Calculated properties

* CdSe(110) [F-43m] grown on Si2CN4(100) [Aea2]: r2SCAN+rVV10 with HSE06 band edges hole barrier from CdSe into Si2CN4 1.76 eV, electron barrier from Si2CN4 into CdSe -2.62 eV
* AgPt gate electrode on amorphous Al2O3: r²SCAN (remark: a learned potential made the glass; this method failed a lab check: effective work function on HfO₂) EWF 4.36 eV
* Ag(111) [Fm-3m]/HfO2(001) [P4_2/nmc] Schottky contact: r2SCAN+rVV10 with HSE06 band edges (remark: this method failed a lab check: a barrier's change between two metals on one substrate) E_c − E_F at the interface 1.64 eV, E_F − E_v at the interface 4.67 eV
* hexagonal Zr2HfO3 [P-62c, hexagonal]: r²SCAN calculated band gap 0.00 eV
* C2/m ZnV2O6(10-1) on P4/nbm BaAl2Te4(100): r2SCAN+rVV10 work of interfacial separation 0.387 J m-2, d_min (film–substrate) 2.73 Å, potential step due to the interface dipole -0.243 eV
* InP(110) [F-43m] on top of KMnF3(110) [Pm-3m], coincidence cell 2: r2SCAN+rVV10 work of interfacial separation 0.788 J m-2, d_min (film–substrate) 2.25 Å, potential step due to the interface dipole 0.946 eV
* Pm-3m ScPt3(110) on Pnma GeSe(001): r2SCAN+rVV10 with HSE06 band edges (remark: this method failed a lab check: a barrier's change between two metals on one substrate) E_c − E_F at the interface 0.673 eV, E_F − E_v at the interface 0.659 eV
* Rh(100) [Fm-3m] on top of GaN(11-20) [P6_3mc]: r2SCAN+rVV10 d_min (film–substrate) 2.08 Å, potential step due to the interface dipole 0.290 eV
* Ti2AlC(0001) [P6_3/mmc] on top of MgO(100) [Fm-3m]: r2SCAN+rVV10 (remark: this method failed a lab check: work of separation) work of interfacial separation 0.801 J m-2
* I4/mcm Hf2Ge(112) on Pm-3m LaCd(111): r2SCAN+rVV10 work of interfacial separation 2.89 J m-2, d_min (film–substrate) 2.75 Å, CPD 1.32 eV
* Re(0001) on Ta-ended TaN(0001) (ε-TaN structure): r2SCAN+rVV10 work of separation (WoS) 6.04 J m-2, work of adhesion (capped at twice the metal surface energy) 6.04 J m-2, wetting angle θ 27.9 deg, interface spacing 2.11 Å
* Al(100) [Fm-3m]/Zn2SnO4(001) [Imma] [spinel (100)] Schottky contact: r2SCAN+rVV10 with HSE06 band edges (remark: this method failed a lab check: a barrier's change between two metals on one substrate) E_c − E_F at the interface -0.0522 eV, E_F − E_v at the interface 2.87 eV
* Cu(Cl) alloy at 650 K: r²SCAN Gibbs free energy of grain boundary segregation -1.07 eV, segregation energy at the most favorable site -1.34 eV, solute misfit volume 8.57 Å3
* Fm-3m MgSe(100) on I4/mmm Bi2O2Se(101): r2SCAN+rVV10 work of interfacial separation 0.491 J m-2, d_min (film–substrate) 1.98 Å, potential step due to the interface dipole 0.911 eV
* LuS(100) [Fm-3m] on top of ZnSnO3(11-20) [R3c]: r2SCAN+rVV10 (remark: this method failed a lab check: work of separation) work of interfacial separation 3.57 J m-2
* P63/mmc MnSb(10-10) on Fm-3m MgO(100): r2SCAN+rVV10 d_min (film–substrate) 3.03 Å, potential step due to the interface dipole 0.477 eV
* Mg(0001) [P6_3/mmc] on top of Fe(111) [Im-3m]: r2SCAN+rVV10 work of interfacial separation 2.55 J m-2, d_min (film–substrate) 2.58 Å, CPD 0.0137 eV
* KBr(110) [Fm-3m] on top of Al2O3(01-12) [R-3c]: r2SCAN+rVV10 work of interfacial separation 0.480 J m-2, d_min (film–substrate) 2.56 Å, potential step due to the interface dipole -0.954 eV
* vertical MoSeS/MoSTe heterostructure of monolayers: r2SCAN+rVV10 binding energy between the layers 18.1 meV/Å^2, interlayer separation 3.65 Å, interface dipole barrier 0.176 eV
* Pm-3m VTc(100) on Pnma SrSnO3(010): r2SCAN+rVV10 d_min (film–substrate) 1.95 Å, potential step due to the interface dipole 0.820 eV
* CdS0.5625Te0.4375/Zn0.5Cd0.5Se heterojunction, (001) orientation, at the in-plane lattice constant of ZnTe: HSE06 + SOC electron barrier from CdS0.5625Te0.4375 into Zn0.5Cd0.5Se 0.0220 eV, hole barrier from CdS0.5625Te0.4375 into Zn0.5Cd0.5Se 0.243 eV, calculated band gap of CdS0.5625Te0.4375 1.29 eV, calculated band gap of Zn0.5Cd0.5Se 1.56 eV
* NbP(103) [I4_1md]/InF3(10-14) [R-3c] Schottky contact, coincidence cell 2: r2SCAN+rVV10 with HSE06 band edges (remark: this method failed a lab check: a barrier's change between two metals on one substrate) E_c − E_F at the interface 0.899 eV, E_F − E_v at the interface 5.54 eV
* InP(110) [F-43m] on top of CdTe(110) [F-43m]: r2SCAN+rVV10 work of interfacial separation 0.495 J m-2, d_min (film–substrate) 2.49 Å, potential step due to the interface dipole 0.156 eV
* hexagonal Be3Ir2Ca [P6/mmm, hexagonal]: GGA-PBEsol net spin moment 0.00 μ_B/atom